Simulation summary

r2SCAN+rVV10 run on As2CaZn2 [P-3m1, #164] finished: density = 5.19 g/cm³, energy above competing phases = -95 meV/atom, cohesive energy = 3.14 eV/atom; vs experimental value: density = 5.06 g/cm³ (CaAl2Si2 type, X-ray density, X-ray diffraction)
r2SCAN+rVV10 run on GeSb2Te5 [Pnma] finished: density = 5.32 g/cm³, cohesive energy = 2.79 eV/atom
GGA-PBEsol run on BaN2Zr [P4/nmm, #129] finished: density = 5.99 g/cm³, energy above competing phases = -99 meV/atom
r2SCAN+rVV10 run on MgBeTe2 [I-42d] finished: density = 4.37 g/cm³, energy above competing phases = 38 meV/atom, cohesive energy = 3.38 eV/atom